Computed values

## surface reaction SiH₂F₂_ads → SiH₂F_ads + F_ads on NiSi(010) terminated by both Ni and Si atoms (axis convention b < a < c)
harmonic transition-state theory on RPBE//rev-vdW-DF2 results
log10 of the forward rate constant in s⁻¹ at 200 °C: 4.0
log10 of the forward rate constant in s⁻¹ at 300 °C: 5.6
log10 of the forward rate constant in s⁻¹ at 400 °C: 6.7
log10 of the reactive sticking coefficient at 300 °C: -9.6

## the reaction Cu(hfac)(cod)* → Cu(CF3C(O)CC(CF3)O)(cod)* + H* on Al/Cu-terminated η2-CuAl(001) (axes b < c < a), cod: 1,5-cyclooctadiene, hfac: hexafluoroacetylacetonate
harmonic transition-state theory on optB88-vdW//rev-vdW-DF2 results
remark: the same calculation in rev-vdW-DF2 missed its lab check on barriers; an adsorbed state has a lower form, perhaps behind a barrier; it probably has a faster way to split
log10 of the forward rate constant in s⁻¹ at 200 °C: -11.3
log10 of the forward rate constant in s⁻¹ at 300 °C: -7.0
log10 of the forward rate constant in s⁻¹ at 400 °C: -3.9